First-principles data

We ran r2SCAN+rVV10 on lizardite-2H1 (Mg3Si2O5(OH)4) and found that its energy above hull (E_hull) is 0.0 meV atom⁻¹, its cohesive energy (E_coh) is 5.24 eV atom⁻¹ and its ρ is 2.62 g cm⁻³. Measurements on it find a density of 2560 kg/m³, or 2.56 g/cm³ (antigorite).
When Sc6PuO12 in R-3, rhombohedral is calculated with r2SCAN+U, the per-atom electron population of the occupied Sc(3d) states is 1.2, the centroid of the occupied Sc 3d PDOS (E_VBM = 0) is -2.89 eV, the per-atom electron population of the occupied Pu(6d) states is 1.6, the centroid of the occupied Pu 6d PDOS (E_VBM = 0) is -3.99 eV, the per-atom electron population of the occupied Pu(5f) states is 4.7 and the centroid of the occupied Pu 5f PDOS (E_VBM = 0) is -2.01 eV.
We ran DFT (r2SCAN) on LaNi2Zn10 in Fmmm and found that its elastic stiffness constant C11 is 181 GPa, its elastic stiffness constant C12 is 63.3 GPa, its elastic stiffness constant C13 is 58.7 GPa, its elastic stiffness constant C22 is 156 GPa, its elastic stiffness constant C23 is 79.2 GPa and its elastic stiffness constant C33 is 137 GPa.
When Sr3Mn2O8 in R-3m, rhombohedral is calculated with r2SCAN+U, the minimum manganese–oxygen bond distance d_min is 1.67 angstrom and the minimum strontium–oxygen bond distance d_min is 2.42 angstrom.
We ran DFT (r2SCAN) on Ti2Nb3Mo4 in P-3m1, trigonal and found that its elastic shear modulus is 44.4 GPa, its modulus of elasticity in tension is 124 GPa, its Poisson ratio is 0.39, its ρ is 8.51 g cm⁻³, its bulk modulus B is 192 GPa and its A_U is 2.3.
When Na4B2O5 in C2/c, monoclinic is calculated with DFT (r2SCAN), the elastic stiffness constant C44 is 21.9 GPa, the elastic stiffness constant C55 is 38.4 GPa, the elastic stiffness constant C66 is 28.4 GPa, the elastic stiffness constant C15 is -15.1 GPa, the elastic stiffness constant C25 is 4.2 GPa and the elastic stiffness constant C35 is -0.8 GPa.
We ran DFT (r2SCAN) on BaPd2Si2 in Cmcm, orthorhombic and found that its real permittivity ε′ at 633 nm is -0.47 and its Im(ε) at 633 nm is 18.
We ran hybrid DFT (HSE06) on Na4BiH in C2/m, monoclinic and found that its calculated band gap is 1.24 eV.
We ran DFT (r2SCAN) on Mn2Pd3Pt2 in C2/m, monoclinic and found that its per-atom electron population of the occupied Mn(3d) states is 5.4, its DOS-weighted average of E − E_F over occupied Mn 3d states is -3.04 eV, its per-atom electron population of the occupied Pd(4d) states is 9.4, its DOS-weighted average of E − E_F over occupied Pd 4d states is -2.70 eV, its per-atom electron population of the occupied Pt(5d) states is 9.1 and its DOS-weighted average of E − E_F over occupied Pt 5d states is -3.08 eV.
We ran DFT (r2SCAN) on antiperovskite Y3TlC and found that its ΔH_f is -0.64 eV atom⁻¹.
When Ca3Mg2V3O12 in I41/acd, tetragonal is calculated with r2SCAN+U, the pressure coefficient of the band gap dE_g/dP is -13.3 meV/GPa, the calculated band-gap deformation potential dE_g/d ln V is 1.55 eV, the calculated hydrostatic deformation potential of the lowest direct gap (dE/d ln V) is 1.55 eV, the d(log moment)/d(log volume) is 0.12 and the bulk modulus B is 117 GPa.
When Sr2Sn(OH)8 in P21/c, monoclinic is calculated with r2SCAN+rVV10, the principal EFG component V_zz at the Sr site is 6.17 ×10²¹ V/m², the η of the EFG at Sr is 0.19, the magnitude of C_Q(Sr) is 45.5 MHz, the max. NQR freq. (Sr) is 7.56 MHz, the principal EFG component V_zz at the Sn site is 6.22 ×10²¹ V/m² and the η of the EFG at Sn is 0.42.